Simulation summary

## α-cristobalite SiO2(101) with 4.9 single silanols per nm², band of the symmetric C-H stretch of CH3 bonded to N (4 modes per cell) at the reacting site after the step O-SiMe3* + ZrCp(NMe2)3 → O-Zr(C5H5)(NMe2)2* + SiMe3(NMe2) (earlier: SiMe3(NMe2) binds at O-H and loses NMe2 as HNMe2), 1.6 nm² cell
r2SCAN+rVV10 results
remark: such values missed their lab check in r2SCAN+rVV10; the product may have lower forms
intensity-weighted centroid of the harmonic frequencies: 2951 cm-1
anharmonic wavenumber estimated from a Morse potential: 2816 cm-1
harmonic frequency of the deuterated isotopologue (D replacing H): 2120 cm-1